Within SevenNet-l3i5 (machine-learned potential), cubic CsTlAgTiF6 (space group No. 216) (remark: doubtful: the cell and its end members may not have kept one structure) is found to have an enthalpy of mixing ΔH_mix from the Fm-3m end members Tl2AgTiF6 and Cs2AgTiF6 of -6.890 meV atom⁻¹.